Simulation summary

α-cristobalite SiO2(101) with 4.9 single silanols per nm², etch step (*O)3Si(OH) + HF(g) + NH3(g) → (*O)3SiF + H2O(g) + NH3(g) (HF replacing OH, with NH3 as the proton's relay), 1.63 nm² cell / rev-vdW-DF2//r2SCAN+rVV10 (remark: r2SCAN+rVV10 missed its lab check on barriers; a higher saddle may lie on the way; the saddle covers only a later part of the step; the saddle covers only part of the step) / transition-state energy relative to the adsorbed products: 0.72 eV
otherwise H-passivated Ge(001)-2×1 surface, reaction PH2* + H* → PH* + H2(g) (elimination from an adsorbed fragment; the group's H leaves with the other site's H) at the two atoms of one dimer (Ge-PH2 and Ge-H), 2.56 nm² simulation cell / r2SCAN+rVV10 (remark: not checked against measurements; the path's product lies well above the lowest) / energy barrier of the reverse surface reaction, from adsorbed products: 0.05 eV